First-principles data

- InGaZnO4 in the amorphous phase, Zn atom (bonded to 4 O; 3.40 Å from the defect) at an O vacancy holding two H (charge +2; as one H on metal and a hydroxyl; the missing O was bonded to 3 In and 1 Zn; nearest metals In at 1.8 Å, Zn at 2.0 Å, In at 2.4 Å, In at 2.6 Å and Ga at 3.5 Å): LAK on r2SCAN geometries (remark: such values missed their lab check; a learned potential made the glass; includes a lasting rearrangement of the glass) quadrupole coupling C_Q of ⁶⁷Zn 20.0 MHz